Compound	Symmetry	System	Method	Heat of formation [eV/atom]	lab value
NiFeO(PO4)	Pnma	-	r2SCAN+U	-2.00	-
Ga2Te	R-3m	-	r2SCAN+rVV10	-0.17	-
Ca3MgSn2	Pmn21	treated as non-magnetic	DFT (r2SCAN)	-0.69	-
PbMnZrO5	R3	-	r2SCAN+U+rVV10	-2.43	-
BiInO3	Pbam	-	DFT (r2SCAN)	-1.51	-
Y2Mn2Te5	Immm	-	r2SCAN+rVV10	-1.12	-
LiCuIn2Te4	Pc	-	r2SCAN+rVV10	-0.53	-
NiAl3O5	Pmmm	-	r2SCAN+U	-2.73	-
MgInZrN3	P2/c	-	DFT (r2SCAN)	-1.04	-
YC3N5	Pmmn	-	r2SCAN+rVV10	-0.39	-
CoWO3(BO3)	C2/m	-	r2SCAN+U	-1.88	-
Tm2S3	Immm	-	DFT (r2SCAN)	-2.40	-
CsLi3TiS4	P-1	-	HSEsol	-1.50	-
MnVO2	R-3m	-	DFT (r2SCAN)	-2.06	-
Al2B	Cmcm	-	DFT (r2SCAN)	0.14	-
Ba3Sr2La10Al6Mo4O35	Immm	-	DFT (r2SCAN)	-3.21	-
Mg3FeInN4	Cc	-	DFT (r2SCAN)	-0.54	-
Ba2Cu2Se3	P1	-	DFT (r2SCAN)	-1.34	-
HfVZn2	P4/nmm	-	DFT (r2SCAN)	-0.10	-
BaCaZr2O6	Imm2	-	DFT (r2SCAN)	-3.55	-
MgGaAt5	C2/m	-	r2SCAN+rVV10	-0.60	-
FeSe2	Pa-3	-	r2SCAN+rVV10	-0.32	FeSe2 (phase not stated): formation enthalpy -108.7 kJ/mol, or -0.3755 eV/atom (298.15 K, derived from measured decomposition enthalpy at 857 K, decomposition calorimetry)
Zr9C	P6322	-	DFT (r2SCAN)	-0.17	-
Ca2AlF7	Pnma	-	DFT (r2SCAN)	-4.09	-
LuVO3 perovskite	-	-	DFT (r2SCAN)	-3.27	-
V5Mn2Zn3	P6/mmm	-	DFT (r2SCAN)	0.06	-
1T-VS2	P-3m1	-	r2SCAN+rVV10	-1.04	-
Nb3V3S8	Pmm2	-	r2SCAN+rVV10	-1.34	-
GeSe	P21/m	-	optB86b-vdW	-0.23	GeSe (Pnma): formation enthalpy -50.3 kJ/mol (298.15 K, fluorine combustion calorimetry)
ScGa2CrSe6	P21/c	-	r2SCAN+rVV10	-1.05	-
Sc5Ni2	C2/c	-	DFT (r2SCAN)	-0.28	-
MnMo2O4	Fd-3m	-	r2SCAN+U	-1.98	-